* MgPb2S2Se (P-3m1), (10-10) face, 14.0 Å thick: r2SCAN electron affinity 3.92 eV
* HPbOI (Pnma), Sb-on-Pb substitution, 25% Sb-doped: r2SCAN net spin moment of the cell 1 μB, largest spin moment on one atom 0.190 μB
* La2CN3Cl (Cmmm), S-on-Cl substitution, substitution level 1/4: LDA (remark: doubtful) net spin moment of the cell 0.002 μB, largest spin moment on one atom 0.000 μB
* Mg2Cd3S5 (R3m), Ag-on-Mg substitution (site 1 of 2), substitution level 1/8: r2SCAN substitution energy 4.10 eV